- TaAu (Cmme): WC density of states within about 0.2 eV of the Fermi level 0.702 states/eV per atom, mean Fermi velocity 4.834 10⁵ m/s
- Mg2GaSi (Amm2), -0.75% uniaxial strain along [100]: HSE06 hybrid DFT density of states within about 0.2 eV of the Fermi level 0.153 states/eV per atom, mean Fermi velocity 10.55 10⁵ m/s, energy relative to the unstrained cell 0.380 meV/atom, uniaxial stress, positive in tension -0.918 GPa
- CrGa2S4 (P-3m1), +0.75% biaxial strain in the (0001) plane: r2SCAN meta-GGA density of states within about 0.2 eV of the Fermi level 0.512 states/eV per atom, spin polarisation near the Fermi level 77.59 %, largest spin moment on one atom 3.651 μB
- BaIr (P6_3/mmc): DFT-LDA density of states within about 0.2 eV of the Fermi level 0.444 states/eV per atom, mean Fermi velocity 6.808 10⁵ m/s
- Ti2TaCu3 (Pmmm), on the lattice of Ti2TaAl3: HSE12s density of states within about 0.2 eV of the Fermi level 0.975 states/eV per atom
- Au3Ag4 (Immm), +1.2% uniaxial strain along [010]: DFT (PBEsol) density of states within about 0.2 eV of the Fermi level 0.240 states/eV per atom, energy relative to the unstrained cell 0.474 meV/atom, uniaxial stress, positive in tension 0.782 GPa
- WRu3In2 (P4/mmm): SCAN+rVV10 density of states within about 0.2 eV of the Fermi level 0.548 states/eV per atom
- MgSnNi2 (Fm-3m): r²SCAN-L density of states within about 0.2 eV of the Fermi level 0.509 states/eV per atom, mean Fermi velocity 6.380 10⁵ m/s
- Ga2InNSb2 (Imm2): r²SCAN+SOC density of states within about 0.2 eV of the Fermi level 0.059 states/eV per atom
- AuAl (P-6m2): DFT (PBEsol) density of states within about 0.2 eV of the Fermi level 0.291 states/eV per atom, mean Fermi velocity 11.37 10⁵ m/s, elastic constant C11 98.70 GPa, elastic constant C12 112.8 GPa, elastic constant C13 99.24 GPa, elastic constant C33 224.2 GPa
- Cd4SnS5 (I4/mmm): MS0 density of states within about 0.2 eV of the Fermi level 0.086 states/eV per atom
- Mo2Ge (P-3m1): HSE03 density of states within about 0.2 eV of the Fermi level 0.660 states/eV per atom, mean Fermi velocity 5.957 10⁵ m/s
- NbRu2Mo5 (I4/mmm): r2SCAN meta-GGA density of states within about 0.2 eV of the Fermi level 1.176 states/eV per atom
- Ti2Bi (I4/mmm): HSE06 hybrid DFT density of states within about 0.2 eV of the Fermi level 0.692 states/eV per atom
- CaCo2O6 (P-31m), on the lattice of CaIr2O6: DFT-LDA density of states within about 0.2 eV of the Fermi level 0.583 states/eV per atom, spin polarisation near the Fermi level -90.88 %, largest spin moment on one atom 1.146 μB
- WNbSiN (Pmm2): r²SCAN+D3(BJ)-ATM density of states within about 0.2 eV of the Fermi level 0.350 states/eV per atom, mean Fermi velocity 5.154 10⁵ m/s, Drude plasma energy (mean over directions) 4.697 eV, resistivity times mean free path, ρλ (mean over directions) 14.72 10⁻¹⁶ Ω m²
- Sc2TiNbGe2 (P-4m2): LDA+SOC density of states within about 0.2 eV of the Fermi level 0.881 states/eV per atom
- Ba2Cu3S5 (Cmmm), +3% biaxial strain in the (001) plane: WC density of states within about 0.2 eV of the Fermi level 0.504 states/eV per atom, energy relative to the unstrained cell 22.01 meV/atom, mean in-plane stress, positive in tension 4.724 GPa
- AgCuSn (Cc), on the lattice of AgCuAl: DFT-LDA density of states within about 0.2 eV of the Fermi level 0.254 states/eV per atom
- MgNiP (I4/mmm): DFT (PBEsol) density of states within about 0.2 eV of the Fermi level 0.277 states/eV per atom, shear modulus (Hill average) 58.11 GPa, Young's modulus (Hill average) 149.1 GPa, elastic constant C11 191.2 GPa, elastic constant C12 76.49 GPa, elastic constant C13 71.88 GPa
- Al2Ir (Pmmm), on the lattice of Al2Cu: DFT (PBEsol) (remark: doubtful) density of states within about 0.2 eV of the Fermi level 0.360 states/eV per atom
- Ga2SbS4 (I4/m), +2.4% biaxial strain in the (001) plane, other dimensions held: optB86b-vdW (remark: doubtful: a missing or small moment may come from starting with too little spin, or none) density of states within about 0.2 eV of the Fermi level 0.687 states/eV per atom
- Si4CGe3 (Amm2): v2-sregTM density of states within about 0.2 eV of the Fermi level 0.065 states/eV per atom
- TaSe2 (R-3m), +1.12% shear strain between [1-100] and [11-20]: optB88-vdW density of states within about 0.2 eV of the Fermi level 0.569 states/eV per atom, mean Fermi velocity 4.725 10⁵ m/s